DFT results

Q: What does r²SCAN give for TiCo2PdSi8 in P4/mmm, No. 123?
A: The calculated bandgap energy is 0.00 eV.

Task: estimate the r²SCAN result for Y4Sb2Te3 in P-43m, No. 215 (remark: doubtful: so small a gap may close between the k-points).
Answer: calculated bandgap energy 0.07 eV

Task: estimate the GGA-PBEsol result for BaCaAu2Si2 in Pmm2 (-4.5% uniaxial strain along [001]).
Answer: calculated bandgap energy 0.00 eV

Task: estimate the DFT-LDA result for Cu4NH in P-43m, No. 215.
Answer: calculated bandgap energy 0.00 eV

Task: estimate the DFT-LDA result for PbZrO2Se in P4/mmm, No. 123 (pressure: 20 GPa).
Answer: calculated bandgap energy 0.59 eV

Experimentally, SnO2 (tetragonal, P42/mnm) has a band gap of 3.6 eV.
Task: estimate the RPBE result for anatase-type SnO2 in I41/amd.
Answer: calculated bandgap energy 1.32 eV

Q: What does PBE0@PBE give for CaAl2ZrO6 in R32?
A: The calculated bandgap energy is 6.32 eV.

Task: estimate the SCAN result for HfNiGeSi in Pm, No. 6 ((001) plane strained biaxially by -1.2%).
Answer: calculated bandgap energy 0.00 eV

Task: estimate the GW (G0W0 from PBE) result for Na2As2SnS6 in P-3, No. 147.
Answer: calculated bandgap energy 1.75 eV

As measured, CuAl (body-centered orthorhombic) has a band gap of 0 eV (metallic, no gap).
Q: What does WC give for CuAl in R-3m, No. 166?
A: The calculated bandgap energy is 0.00 eV.

Q: What does GGA-PBE give for Co2Ni2Cu4Al7 in P3m1 (-2.4% biaxial strain in the (0001) plane)?
A: The calculated bandgap energy is 0.00 eV.

Q: What does PBE+rVV10L give for TiNbRu2 in P4/mmm, No. 123 ([110], [001] shear strain component = +1.2%)?
A: The calculated bandgap energy is 0.00 eV.

Task: estimate the GGA-PBEsol result for Ta3Nb3CN2 in P3m1 (-2.25% biaxial strain in the (0001) plane).
Answer: calculated bandgap energy 0.00 eV

Measurements on AlN (P63mc) find a band gap of 6.2 eV (wurtzite, 300 K, direct).
Q: What does GW (G0W0 from PBEsol) give for AlN?
A: The calculated bandgap energy is 5.76 eV.

Q: What does r²SCAN give for NaHSO4 in P21/c, No. 14?
A: The calculated bandgap energy is 6.54 eV.

Q: What does HSE06@PBE give for MgCd2Te3 in I-4m2, No. 119?
A: The calculated bandgap energy is 1.79 eV.

Q: What does rev-vdW-DF2 give for PtReSe4 in P3m1 (at 4.5 GPa)?
A: The calculated bandgap energy is 0.00 eV.

Q: What does GGA-PBE give for CdMgHg2STe3 in Aem2, No. 39 (remark: doubtful: the gap is so narrow that the bands may be crossed or inverted)?
A: The calculated bandgap energy is 0.14 eV.

Q: What does r²SCAN give for ScCu6Al6 in Immm, No. 71?
A: The calculated bandgap energy is 0.00 eV.

Q: What does GW (G0W0 from LDA) give for Al2AsP in P3m1?
A: The calculated bandgap energy is 2.22 eV.

Q: What does vdW-DF-cx give for Ru2IrNiSi8 in R3m?
A: The calculated bandgap energy is 0.00 eV.

Task: estimate the GW (G0W0 from PBE) result for H2Sb2HfO6 in P-3m1, No. 164.
Answer: calculated bandgap energy 4.70 eV

Q: What does r²SCAN give for PdNiGeSi in Pm (+0.8% uniaxial strain along [100])?
A: The calculated bandgap energy is 0.00 eV.

Task: estimate the HSE06@PBE result for MgZnSSe in Pmm2.
Answer: calculated bandgap energy 2.93 eV